{"compound": "Si(111) with one H on each top Si atom", "system": "etch step (*Si)SiCl3 → *SiCl + SiCl2(g) (SiCl2 leaving; once the site has reacted with 2 HCl), 1.15 nm² cell", "method": "r2SCAN+rVV10", "remark": "this method missed its lab check on barriers", "E_act [eV]": 1.82, "reverse barrier height referenced to the adsorbed products [eV]": 0.34, "overall activation energy with desorption included, taken as the largest climb from any state to a later one [eV]": 1.82}
{"compound": "amorphous Al2O3 with no terminating surface groups", "system": "reaction SiMe3(NMe2) → SiMe3* + NMe2* (SiMe3(NMe2) = (dimethylamino)trimethylsilane), 1.11 nm² cell", "method": "ωB97M-V//r2SCAN+rVV10", "remark": "r2SCAN+rVV10 missed its lab check on barriers; one patch of a glass that a learned potential made", "activation barrier relative to the adsorbed state [eV]": 0.44, "E_TS − E(separated reactants) [eV]": -1.55}
{"compound": "otherwise hydrogen-covered silicon (001)-(2×1) surface", "system": "reaction Si3H8(g) → SiH(SiH3)2* + H* (dissociative adsorption; SiH(SiH3)2 goes to the Ge atom and H to the Si atom) at the two atoms of one dimer (bare Si and bare Ge), 2.36 nm² cell", "method": "r2SCAN+rVV10", "remark": "this method missed its lab check on barriers", "E_a from the adsorbed state [eV]": 0.29, "saddle-point energy relative to the separated reactants [eV]": -0.33, "reverse reaction barrier [eV]": 2.09, "energetic span δE, max(E_j − E_i) with state j after state i [eV]": 0.29}
{"compound": "methylated a-SiO2 (SiOCH model) with 2.8 Si-CH3 and 1.4 OH per nm²", "system": "reaction O-H* + Si2H6 → O-SiH3* + SiH4, 1.45 nm² cell", "method": "rev-vdW-DF2//r2SCAN+rVV10", "remark": "r2SCAN+rVV10 missed its lab check on barriers; one patch of a glass that a learned potential made; the slab may have a lower form", "activation barrier relative to the adsorbed state [eV]": 1.82, "E_TS − E(separated reactants) [eV]": 1.40}